* Cr2Mn3Ga in P4/mmm, No. 123: r²SCAN (remark: elastically unstable) elastic constant (C11) 71.5 GPa
* CaNiAsN in P4/nmm, No. 129: r²SCAN elastic constant (C66) 61.6 GPa
* Y3ZrIn4 in P4/mmm: r²SCAN (remark: elastically unstable) elastic constant (C11) 51.8 GPa, elastic constant (C12) 91.5 GPa, elastic constant (C13) 58.2 GPa, elastic constant (C33) 83.9 GPa, elastic constant (C44) 47.3 GPa, elastic constant (C66) 46.6 GPa
* Nb6Cr5Al in Immm: r²SCAN elastic constant (C12) 120 GPa, elastic constant (C13) 153 GPa, elastic constant (C23) 120 GPa
* V5Mo4Al in P4/mmm: r²SCAN elastic constant (C44) 65.4 GPa
* V6AlSb in Pm-3, No. 200: r²SCAN elastic constant (C44) 38.0 GPa
* Mg3Ru2Ga3 in P-62m: r²SCAN elastic constant (C44) 13.0 GPa
* Sn2Ge4Te7 in R-3m: r2SCAN+rVV10 elastic constant (C44) 14.5 GPa
* TiMoSn in I4/mmm, No. 139: r²SCAN elastic constant (C44) 42.5 GPa
* NiMn2O6 in P-31m: r2SCAN+U elastic constant (C44) 58.6 GPa, elastic constant (C15) -2.3 GPa
* LaNi2SnP in P4/nmm, No. 129: r²SCAN elastic constant (C44) 23.0 GPa
* ordered CaIn4.5Ga0.5 in P4/mmm, No. 123: r²SCAN elastic constant (C44) 4.9 GPa